Simulation summary

| Formula | System | Functional | Final-state length of the newly formed O–P bond [Å] |
|---|---|---|---|
| α-cristobalite SiO2(101) with 4.9 single silanols per nm² | etch step (*O)SiF3 + PF3(g) → *OPF2 + SiF4(g) (PF3 breaking the last Si-O back bond; once the site has reacted with 2 HF), 1.63 nm² cell | r2SCAN+rVV10 | 1.61 |